Simulation summary

Pb2HfNbO6 in Fm-3m
functional: rMS-RPBEl
near-Fermi-level density of states (DOS, window half-width ≈ 0.4 eV): 0.385 states/eV per atom

Mg5HfAg4 in P4/mmm
functional: BEEF-vdW
near-Fermi-level density of states (DOS, window half-width ≈ 0.4 eV): 0.451 states/eV per atom

Sn$_{3}$Pt$_{2}$ in P6$_{3}$/mmc, no. 194, Sn-site Re (6-fold site), doped with 16.7% rhenium
functional: LDA
near-Fermi-level density of states (DOS, window half-width ≈ 0.4 eV): 0.470 states/eV per atom
near-EF spin polarization: -0.24 %
net μ_spin per cell: 1.398 μB
largest single-site spin moment (m_max): 1.083 μB

Y4As2PSb in Cmmm
functional: SCAN
near-Fermi-level density of states (DOS, window half-width ≈ 0.4 eV): 0.112 states/eV per atom

La2Ag3GaAl4 in P-4m2, Cd_Ga defect, on 1 of 4 sublattice sites
functional: r2SCAN
near-Fermi-level density of states (DOS, window half-width ≈ 0.4 eV): 0.451 states/eV per atom

ZrPd6In in P4/mmm
functional: r2SCAN+SOC
near-Fermi-level density of states (DOS, window half-width ≈ 0.4 eV): 0.360 states/eV per atom

Hf6C3N2O in P-1
functional: r2SCAN+D3(BJ)+SOC
near-Fermi-level density of states (DOS, window half-width ≈ 0.4 eV): 0.222 states/eV per atom

Ta3V4Sn in P4/mmm, neutral Sn-on-V antisite, 32-atom cell
functional: r2SCAN
near-Fermi-level density of states (DOS, window half-width ≈ 0.4 eV): 1.029 states/eV per atom

Cu2ZnSnSe2Te2 in Fmm2, neutral V_Se defect, 32-atom supercell
functional: BEEF-vdW
near-Fermi-level density of states (DOS, window half-width ≈ 0.4 eV): 0.168 states/eV per atom

Ti4N in Cmmm, As substituting for N, 1 in 6
functional: SOGGA
near-Fermi-level density of states (DOS, window half-width ≈ 0.4 eV): 0.940 states/eV per atom

In4Ga2N5As in P1, neutral V_N defect (site 4 of 5), 24-atom supercell
functional: rev-vdW-DF2
near-Fermi-level density of states (DOS, window half-width ≈ 0.4 eV): 0.173 states/eV per atom

Pd3Te4 in Fd-3m, S_Te defect, 3.12% S doping
functional: LDA
near-Fermi-level density of states (DOS, window half-width ≈ 0.4 eV): 0.553 states/eV per atom

CaTi2O4 in Cmcm, Sb substituting for Ca, 1 in 6
functional: GFN1-xTB (tight binding)
remark: doubtful
near-Fermi-level density of states (DOS, window half-width ≈ 0.4 eV): 0.955 states/eV per atom

V3Mo8 in C2/m, Ti_V defect (site 2 of 2), on 1 of 9 sublattice sites
functional: r2SCAN
near-Fermi-level density of states (DOS, window half-width ≈ 0.4 eV): 0.553 states/eV per atom

YNb2Pd9 in I4/mmm, neutral Y_Pd defect (site 3 of 4), 24-atom supercell
functional: AM05
near-Fermi-level density of states (DOS, window half-width ≈ 0.4 eV): 0.515 states/eV per atom

IrRh in Pmmn, neutral Ir vacancy, 32-atom cell
functional: mBEEF
near-Fermi-level density of states (DOS, window half-width ≈ 0.4 eV): 1.079 states/eV per atom